{"formula": "CaPd2GeSi", "sg": "P4/nmm", "case": "neutral Pd vacancy (5-fold site), 30-atom cell", "xc": "r²SCAN", "DOS near E_F (about ±0.4 eV) [states/eV per atom]": 0.446}
{"formula": "V₂MnBaK₂O₈", "sg": "P3̄m1", "case": "neutral K vacancy (Vac_K), 28-atom supercell", "xc": "HSE06", "calculated max. energy gap near E_F [eV]": 2.235, "calculated gap between the highest occupied and lowest unoccupied levels [eV]": 2.235, "total spin magnetic moment of the cell [Bohr magnetons]": 9, "largest on-site spin moment [Bohr magnetons]": 4.374}
{"formula": "AlMo₅Nb₆", "sg": "C2/m", "xc": "r²SCAN", "cell length a [Å]": 7.905, "unit-cell parameter b [Å]": 13.67, "c-axis lattice parameter [Å]": 4.534}
{"formula": "Zn₄Mg₂S₅Se", "sg": "P1", "xc": "PBEsol", "cell volume per atom [Å³ per atom]": 21}